divanadium nitride (P3̄1m, no. 162), vacancy-mediated yttrium diffusion, substitutional on the V site, paired with a V vacancy, chemical potentials limited by the elemental phases or spontaneous vacancy formation, competing compounds neglected; RPBE on r2SCAN geometries (remark: the same calculation in r2SCAN missed its lab check; diffusion in real samples may be far faster); Ea for diffusion, equilibrium cv, V-rich: 4.54 eV; Ea for diffusion, equilibrium cv, N-rich: 3.26 eV
F-modified MgO(100) (O → 2 F, 11.4 per nm²), initially bare, recoil ejection of MgF4 from the surface, MgF₄ kicked as a unit along the outward surface normal, shared ligands included, bound by 1 Mg-F and 7 F-Mg bonds, Mg 0.45 Å below the topmost atom, 1.41 nm² supercell, T = 0 K; r2SCAN molecular dynamics (remark: not checked against measurements; the fragment may still share charge with the slab where its flight was stopped; the threshold for a recoil of one of its atoms alone could be quite different); minimum recoil kinetic energy needed to escape the surface: 23.2 eV; threshold recoil energy divided by the unrelaxed removal energy: 1.25
Ni(CH3N(CH3)CH2CHN(CH3)CH3)Cl2 adsorbed on Ni/Si-terminated NiSi(010) (axes b < a < c); rev-vdW-DF2 (remark: some starts fell apart, so it may be short-lived); net atoms-in-molecules (AIM) charge of the adsorbate: -1.68 e; adsorption-induced work function change at a coverage of one adsorbate per 1.73 nm²: -1.04 eV; highest-frequency harmonic mode of the adsorbate: 3103 cm-1
wurtzite gallium mononitride, boron-on-gallium substitution neighboring a calcium-on-gallium substitution (B_Ga–Ca_Ga), charge 0, spin 1/2, about Cs symmetry, nucleus: N with 4 Ga at 1.94 to 1.95 Å, 2.99 Å from the atom with the most spin, mean of 2 alike; DD-PBE0 on HSE06 geometries (remark: the sign means little, as η is near 1); CQ(¹⁴N): -0.12 MHz
carbon on the oxygen site with added hydrogen near the interface of a-SiO₂ on a-InGaZnO₄, 1.7 angstroms inside the InGaZnO₄ (amorphous) from interface 1; DFT (r2SCAN) (remark: one site in one model; one charge is only metastable; the passivant doesn't stay bonded at the defect; includes a wider rearrangement of the stack; its depth differs with its charge; the same calculation in HSE06 missed its lab check); E(+1/0) − EV, with EV of amorphous InGaZnO₄: 1.69 eV
Ir(CH₂CHCH₂)(CO)₃* dissociation into Ir(CO)₃* and CH₂CHCH₂* on H-precovered Ir(211) (5.5 H/nm²), lateral cell area: 1.82 nm²; harmonic transition-state theory on optB88-vdW//rev-vdW-DF2 (remark: the same calculation in rev-vdW-DF2 missed its lab check on clean surfaces' barriers; the barrier may be far too high, as the path may not begin at the reactant's lowest pose; may be too fast, as any rise to the separated fragments isn't counted); log10(sr) at 300 °C, with sr the reactive sticking coefficient without blocking by the layer: 0.0
post-reaction complex of the abstraction NiCl₂ + GeH₃ → NiCl + GeH₃Cl in the gas phase, multiplicity = 2; r2SCAN-D4//ωB97X-D3(BJ) (remark: not checked against measurements); enthalpy at 298 K with respect to the infinitely separated reactants: -143.3 kJ/mol
amorphous oxide of Ga and Zn in the atomic ratio 2:1, O atom (neighbours Ga at 1.85 Å (which has 4 O), Ga at 1.91 Å (4 O), Zn at 2.07 Å (4 O), Zn at 2.36 Å (5 O)), pristine, quenched model 3, 1 eV broadening, energies calibrated against the measured ZnO peak; r2SCAN with a full core hole (remark: not checked against measurements; a learned potential made the glass); maximum cross-section σ_max of the 1st of 2 O K-edge absorption peaks: 1.39 Mb; O K-edge absorption cross section at the 2nd of 2 peaks: 0.43 Mb
(0001)-oriented wurtzite-phase ZnO, surface-hydroxylated to 5.6 bridging OH groups/nm², surface Zn atom (bonded to 3 O, and to N of the adsorbate; 1.3 Å below the adsorbate-free surface's top heavy atom; one of 3 alike) beside the adsorbed product of the step OH* + N2H4 → NHNH2* + H2O, adsorption density 0.92 nm⁻²; r2SCAN ΔSCF on r2SCAN+rVV10 geometries (remark: the slab has an unscreened polarization field; the slab's own field lowers the top's lines by roughly 0.2 eV against the substrate's; its calibration, in a metal, may not carry over; the product may have lower forms); Zn 2p3/2 binding energy (referenced to the vacuum level of the adsorbate-free surface, calibrated to one measured line): 1024.23 eV
a-In–Ga–Zn–O with cation ratio In:Ga:Zn = 5:1:3, In atom (bonded to 5 O and 1 H; to 6 O without the defect; 2.11 Å from the defect) at an O vacancy holding one H (charge -1; as H on metal; the missing O was bonded to 2 In, 1 Ga and 1 Zn; nearest metals Ga at 1.8 Å, In at 2.1 Å, In at 2.2 Å, Zn at 2.2 Å and In at 3.5 Å); DFT (r2SCAN) (remark: such values missed their lab check, which had only other elements; a learned potential made the glass; it may ionize in a larger cell; metals trap two of the electrons, and in HSE06 such forms are almost never as stable as charge +1); nuclear quadrupole interaction constant C_Q(¹¹⁵In): 72 MHz; EFG tensor asymmetry: 0.08
a Ga dangling bond (backed by three As) near the interface of Al2O3 on In0.5Ga0.5As(110), 1.2 Å into the In0.5Ga0.5As from interface 1, the upper (110) face of In0.5Ga0.5As against Al2O3, total charge +1, reaction: Ga-H + H in a bond of the channel → bare Ga + H2; HISS (remark: one path at one site in one model; the bonds that change differ from those named; not checked against measurements); activated-complex energy relative to an isolated uncharged dangling bond, H₂ in vacuum and a hole at the In₀.₅Ga₀.₅As valence-band top: 0.33 eV; energy of the final state with respect to the bare neutral dangling bond, a free H₂ molecule and a hole at the In₀.₅Ga₀.₅As valence band maximum: -1.03 eV
the reaction MoO2Br2* + Si* → MoO2Br* + SiBr* on Si-terminated Mo3Si(110) precovered with 17.7 Si per nm², 1.35 nm² cell; harmonic transition-state theory on rev-vdW-DF2 (remark: this method missed its lab check on clean surfaces' barriers; the surface itself rearranges; an adsorbed state may be short-lived; the layer rearranges into a higher form than its reference, and a lower one may exist; the search may have missed a lower arrangement of the layer; a lower path, on which other bonds change too, may exist; a lower minimum lies just before the saddle); log10(kf/s⁻¹) at 200 °C, per site at unit coverages: 9.3; log10(kf/s⁻¹) at 300 °C, per site at unit coverages: 9.8; log10(kf/s⁻¹) at 400 °C, per site at unit coverages: 10.2